Simulation summary

With SOGGA, we obtain for the (112̄0) MgBe₂P₂ surface (P3̄m1) (12.7 Å film) a calculated band gap of 0.65 eV.
With HSE06, we obtain for Pt₂AuGa₂ (P4/mbm) a calculated band gap of 0.00 eV.
With v2-sregTM, we obtain for the (100) YPt₂Si surface (Pnma) (3.6 Å film) a calculated band gap of 0.00 eV.
With r2SCAN, we obtain for Zr2AlN (C2/m) a calculated band gap of 0.00 eV.
Calculations on the (110) Fe₂IrAl₃ surface (P4/mmm) (4.1 Å film) with PBEsol yield a calculated band gap of 0.00 eV.
Calculations on a (100) film of Pt2AgZn2 (about 7 Å thick (on the ordered crystal's own axes)) with HSE06 yield a calculated band gap of 0.00 eV.
Calculations on RuCoCu₄Au₃ (Imm2) with HSE06 yield a calculated band gap of 0.00 eV.
Calculations on a thin film exposing the (112̄0) face of LiSn₃BiTe₅ (about 9 Å thick (on the ordered crystal's own axes), with Pb for the outermost Sn) with HSE03 yield a calculated band gap of 0.74 eV.
Calculations on HfZrCoSi2 (C2/m) with LDA yield a calculated band gap of 0.00 eV.
With r2SCAN, we obtain for Zr5TiBSb2 (Amm2) a calculated band gap of 0.00 eV.
Calculations on RaF₂ (radium fluoride) (Fm3̄m) with PBEsol yield a calculated band gap of 6.00 eV.
Calculations on Co₂Pd₃Si₁₀ (Immm) with WC yield a calculated band gap of 0.00 eV.
Calculations on Sn2SiGe5C2 (Cm) with r2SCAN yield a calculated band gap of 0.00 eV.
Calculations on the (100) surface of RuIn3 (Pnma) (10.9 Å film) with HISS yield a calculated band gap of 0.00 eV.
Calculations on Mn₂ZrWO₈ (Cmmm) with PBEsol (remark: not the ground state) yield a calculated band gap of 0.00 eV.
Calculations on Ga4SiO8 (C2/m) with HSEsol yield a calculated band gap of 4.51 eV.